- a regular C-C bond near the interface of SiO2 on the polar faces of 4H-SiC (model 4), 1.1 Å into the 4H-SiC from interface 1, the Si face, (0001), of 4H-SiC against SiO2, total charge 0, reaction: C-C + H2 → C-H + H-C: r2SCAN+rVV10 (remark: one path at one site in one model; not checked against measurements) ΔE‡ (forward) 3.55 eV, barrier height for the reverse reaction 3.33 eV, energy of reaction (final minus initial state) 0.22 eV
- dangling bond on an N atom bonded to three Ga, near the SiO2–GaN(1-100) interface, 0.8 Å into the GaN from interface 1, total charge 0, reaction: N• + H2 → N-H + H: HSE06 (remark: one path at one site in one model; not checked against measurements) ΔE‡ (forward) 0.07 eV
- a Si dangling bond (backed by three Si) near the interface of Si2N2O on Si(001), 1.0 Å into the Si from interface 2, total charge 0, reaction: Si-H → bare Si + H in a nearby bond: HISS (remark: one path at one site in one model; the same calculation in HSE06 missed its lab check) ΔE‡ (forward) 2.70 eV, barrier height for the reverse reaction 0.65 eV, energy of reaction (final minus initial state) 2.05 eV
- a regular Si-O bond near the interface of amorphous SiO2 on amorphous InGaZnO4 (model 2), 2.1 Å into the amorphous SiO2 from interface 1, total charge 0, reaction: Si-O + H2 → Si-H + H-O: r²SCAN (remark: one path at one site in one model; may include a change elsewhere in the stack; the reactants have a lower arrangement; not checked against measurements) ΔE‡ (forward) 2.49 eV, energy of reaction (final minus initial state) 1.53 eV
- N dangling bond (backed by two Al and one Ga) near the interface of SiO2 on the polar faces of Al0.25Ga0.75N, 0.8 Å into the Al0.25Ga0.75N from interface 2, the N face, (000-1), of Al0.25Ga0.75N against SiO2, total charge 0, reaction: N• + H2 → N-H + H: r²SCAN (remark: one path at one site in one model; not checked against measurements) ΔE‡ (forward) 0.05 eV, barrier height for the reverse reaction 0.55 eV, energy of reaction (final minus initial state) -0.49 eV
- a-HfO2/a-SiO2 interface with a nearby oxygen vacancy, 1.5 Å into the amorphous SiO2 from interface 1, total charge +2, reaction: H in the O vacancy + H on a nearby anion → the vacancy + H2: HSE06 (remark: one path at one site in one model; more than one step, with one saddle converged; the reactants have a lower arrangement; not checked against measurements) ΔE‡ (forward) 1.17 eV
- a Ge dangling bond (backed by three Ge) near the interface of SiO2 on Ge(001), 0.7 Å into the Ge from interface 1, total charge 0, reaction: Ge• + HF → Ge-F + H: HSE06 (remark: one path at one site in one model; the released atom ends up bonded, not free; an end point may not be fully relaxed; not checked against measurements) ΔE‡ (forward) 1.86 eV, barrier height for the reverse reaction 1.18 eV, energy of reaction (final minus initial state) 0.69 eV
- a-Al2O3/a-InGa3Zn2O8 interface with a nearby oxygen vacancy, 6.7 Å into the amorphous InGa3Zn2O8 from interface 2, total charge +1, reaction: H in the O vacancy → the vacancy + H on a nearby anion: r²SCAN (remark: one path at one site in one model; an end point may not be fully relaxed; more than one step, with one saddle converged; not checked against measurements) ΔE‡ (forward) 1.24 eV
- unsaturated Si bond (backing atoms Ge, Ge, O) in the vicinity of the boundary between HfO2/SiO2 and Si0.75Ge0.25(001) constrained to the Si in-plane lattice parameter, 0.4 Å into the Si0.75Ge0.25 from interface 4, the lower (001) face of Si0.75Ge0.25 against SiO2, total charge 0, reaction: Si• + HCl → Si-Cl + H: LC-ωPBE (remark: one path at one site in one model; the released atom ends up bonded, not free; not checked against measurements) ΔE‡ (forward) 1.15 eV
- an O vacancy near the interface of Al2O3 on GaN(0001), 0.8 Å into the amorphous Al2O3 from interface 1, the Ga face, (0001), of GaN against Al2O3, total charge +2, reaction: H in the O vacancy + H on a nearby anion → the vacancy + H2: r²SCAN (remark: one path at one site in one model; not checked against measurements) ΔE‡ (forward) 1.56 eV, barrier height for the reverse reaction 0.46 eV, energy of reaction (final minus initial state) 1.10 eV
- intact Al–O bond near the amorphous Al2O3/amorphous SiO2 interface, 0.6 Å into the amorphous Al2O3 from interface 1, total charge 0, reaction: Al-O + H2 → Al-H + H-O: r2SCAN+rVV10 (remark: one path at one site in one model; not checked against measurements) ΔE‡ (forward) 2.07 eV, barrier height for the reverse reaction 0.66 eV, energy of reaction (final minus initial state) 1.41 eV
- As dangling bond, one As, one Ga and one In backbond, near the Al2O3/In0.5Ga0.5As(001) interface with As-terminated In0.5Ga0.5As, 1.4 Å into the In0.5Ga0.5As from interface 2, the lower As-terminated (001) face of In0.5Ga0.5As against Al2O3, total charge 0, reaction: As-H → bare As + H in a nearby bond: HSE06 (remark: one path at one site in one model; the bonds that change differ from those named; the reactants have a lower arrangement; not checked against measurements) ΔE‡ (forward) 0.67 eV, energy of reaction (final minus initial state) -0.82 eV
- threefold-coordinated Si atom bonded to two O and one Si near the interface of SiO2 on Si0.75Ge0.25(110) strained to the in-plane lattice constant of Si, 1.4 Å into the amorphous SiO2 from interface 1, total charge 0, reaction: Si• + H2 → Si-H + H: RPBE (remark: one path at one site in one model; the released atom ends up bonded, not free; the same calculation in HSE06 missed its lab check) ΔE‡ (forward) 1.04 eV, barrier height for the reverse reaction 1.01 eV, energy of reaction (final minus initial state) 0.03 eV
- a-HfO2/a-InGaZn4O7 interface with a nearby oxygen vacancy, 5.4 Å into the amorphous HfO2 from interface 1, total charge +1, reaction: H in the O vacancy → the vacancy + H on a nearby anion: HSE06 (remark: one path at one site in one model; not checked against measurements) ΔE‡ (forward) 2.15 eV, barrier height for the reverse reaction 0.43 eV, energy of reaction (final minus initial state) 1.72 eV
- a Ga dangling bond (backed by three N) near the interface of Si3N4 on the polar faces of Al0.25Ga0.75N, 0.6 Å into the Al0.25Ga0.75N from interface 1, the metal face, (0001), of Al0.25Ga0.75N against Si3N4, total charge 0, reaction: Ga-H + H′2 → Ga-H′ + HH′: r²SCAN (remark: one path at one site in one model; the bonds that change differ from those named; not checked against measurements) ΔE‡ (forward) 0.95 eV, barrier height for the reverse reaction 0.95 eV, energy of reaction (final minus initial state) 0.00 eV
- O vacancy near an interface of the HfO2/SiO2/Si(001) stack, 0.3 Å into the Si from interface 1, the upper (001) face of Si against SiO2, total charge 0, reaction: Si-Si + NH3 → Si-NH2 + H-Si: RPBE (remark: one path at one site in one model; not checked against measurements) ΔE‡ (forward) 3.82 eV, barrier height for the reverse reaction 1.20 eV, energy of reaction (final minus initial state) 2.62 eV
- regular Ge–Ge bond near the Ge(001)/GeO2 interface, 1.1 Å into the Ge from interface 1, total charge 0, reaction: Ge-Ge + H2 → Ge-H + H-Ge: HISS (remark: one path at one site in one model; the reactants have a lower arrangement; not checked against measurements) ΔE‡ (forward) 2.44 eV, energy of reaction (final minus initial state) 0.59 eV
- a-HfO2/a-In3GaZn2O8 interface with a nearby oxygen vacancy, 1.2 Å into the amorphous In3GaZn2O8 from interface 1, total charge +1, reaction: H in the O vacancy → the vacancy + H on a nearby anion: HISS (remark: one path at one site in one model; not checked against measurements) ΔE‡ (forward) 1.08 eV
- Si DB with Si_2O backbonding near the Al2O3/Si(001) interface, 0.6 Å into the Si from interface 1, the upper (001) face of Si against Al2O3, total charge 0, reaction: Si• + HF → Si-F + H: RPBE (remark: one path at one site in one model; a route with other bond changes is lower; the released atom ends up bonded, not free; not checked against measurements) ΔE‡ (forward) 1.30 eV, barrier height for the reverse reaction 1.47 eV
- a-HfO2/a-InGaZnO4 interface with a nearby oxygen vacancy, 0.7 Å into the amorphous HfO2 from interface 2, total charge +1, reaction: H in the O vacancy → the vacancy + H on a nearby anion: r²SCAN (remark: one path at one site in one model; not checked against measurements) ΔE‡ (forward) 1.93 eV, barrier height for the reverse reaction 0.43 eV, energy of reaction (final minus initial state) 1.50 eV
- a Si dangling bond (backed by three C) near the interface of Al2O3 on 4H-SiC(0001), 0.8 Å into the 4H-SiC from interface 1, the Si face, (0001), of 4H-SiC against Al2O3, total charge 0, reaction: Si• + H2O → Si-OH + H: LC-ωPBE (remark: one path at one site in one model; an end point may not be fully relaxed; more than one step, with one saddle converged; not checked against measurements) ΔE‡ (forward) 0.65 eV
- As dangling bond (back-bonded to two Ga and one Al) near the Al2O3/As-terminated GaAs(001) interface, 1.0 Å into the GaAs from interface 2, the lower As-terminated (001) face of GaAs against Al2O3, total charge 0, reaction: As• + H2 → As-H + H: RPBE (remark: one path at one site in one model; the released atom ends up bonded, not free; not checked against measurements) ΔE‡ (forward) 0.38 eV
- an N vacancy near the interface of Si3N4 on the polar faces of GaN, 6.0 Å into the GaN from interface 2, the N face, (000-1), of GaN against Si3N4, total charge +2, reaction: H in the N vacancy → the vacancy + H on a nearby anion: HSE06 (remark: one path at one site in one model; not checked against measurements) ΔE‡ (forward) 2.37 eV
- near-interface Ga dangling bond backed by three N, Al2O3 on Al0.25Ga0.75N(0001), 0.9 Å into the Al0.25Ga0.75N from interface 1, the Ga face, (0001), of Al0.25Ga0.75N against Al2O3, total charge +1, reaction: Ga-H + H on an anion → bare Ga + H2: r²SCAN (remark: one path at one site in one model; not checked against measurements) ΔE‡ (forward) 0.07 eV, barrier height for the reverse reaction 0.20 eV, energy of reaction (final minus initial state) -0.13 eV